Computed values

| crystal | space group | case | functional | remark | result |
|---|---|---|---|---|---|
| Li2RaSiSe4 | I-42m | - | PET-MAD-S 1.6 (machine-learned potential) | without LO-TO splitting | highest-frequency Γ mode without LO–TO splitting 407 cm^-1 |
| Ruddlesden-Popper FeSr2O4 | - | spins up-down-up-down | PBEsol | - | theoretical band gap Eg 0.00 eV |
| americium oxychloride | P4/nmm | +1.5% uniaxial strain along [110] | HSE06 | - | magnetic moment per atom 2.00 μ_B/atom |
| SrClI | C2/m | on the lattice of CaClI | r2SCAN+rVV10 | - | hole effective mass mh* harmonically averaged over directions 1.026 m_0 |
| ordered Sn0.2Ge0.2Si0.6 | C2/m | - | MACE-MPA-0 (machine-learned potential) | - | min. optical phonon freq. at Γ (imag. as negative) 70.11 cm^-1 |
| MoNaRbF6 | P312 | - | PBEsol | - | c44 11.27 GPa; Hill-averaged Poisson ratio 0.323; speed of sound (longitudinal, polycrystalline) 3.232 km s⁻¹; vt (polycrystal) 1.654 km s⁻¹; Debye characteristic temperature from elastic data 208.0 K |
| Re4W2Nb | I4mm | - | MS-PBEl | - | density of states within about 0.2 eV of the Fermi energy 0.824 states/eV per atom |
| SnAlPt2Ca | P4/nmm | -2% uniaxial strain along [110] | r2SCAN | - | lattice parameter a 4.230 Å; cell length c 11.33 Å; ρ 9.444 g/cm3; nearest-neighbor distance averaged over all atoms 2.717 Å; shortest center-to-vertex distance in the Ca coordination polyhedron 3.207 Å; longest Ca bond length in the first coordination shell 3.673 Å |